Simulation summary

Within ωB97X-D3(BJ), the reactant complex of the gas-phase abstraction Rh(cod)Cp + Br → Rh(cyclo[CH2CH2CHCHCH2CHCHCH])Cp + HBr (doublet; cod: 1,5-cyclooctadiene) is found to have a S − ΣS(free reactants) at 298 K, 1 bar of -122.0 J/(mol K), a d(Rh–Br) of the additional bond between the reactants of 2.76 Å, a Mayer bond order of the additional Rh–Br bond between the two reactants of 0.65, a total Hirshfeld charge of the reactant 1 fragment of 0.41 e and a net spin population on the first reactant fragment of 0.77.
the entrance-channel complex of the gas-phase ZrCl<sub>4</sub> + In(CH<sub>3</sub>)<sub>3</sub> → Zr(CH<sub>3</sub>)Cl<sub>3</sub> + In(CH<sub>3</sub>)<sub>2</sub>Cl exchange reaction (spin multiplicity 1) was studied in ωB97X-D3(BJ), where its S − ΣS(free reactants) at 298 K, 1 bar equals -188.0 J/(mol K), its d(Zr–In) of the additional bond between the reactants equals 2.93 Å, its Mayer bond order of the additional Zr–In bond between the two reactants equals 0.17, its d(Zr–C) of the additional bond between the reactants equals 2.73 Å, its Mayer bond order of the additional Zr–C bond between the two reactants equals 0.32 and its total Hirshfeld charge of the reactant 1 fragment equals -0.20 e.